DFT results

reaction Ru(PhEt)(chd)* → Ru(cyclo[CH2CHCHCHCHCH])(PhEt)* + H* on Ru(0001), PhEt: ethylbenzene, chd: 1,3-cyclohexadiene | optB88-vdW//rev-vdW-DF2 (remark: the same calculation in rev-vdW-DF2 missed its lab check) | forward activation barrier from the adsorbed reactant 1.04 eV | energy of the activated complex relative to the reactant in the gas phase -0.81 eV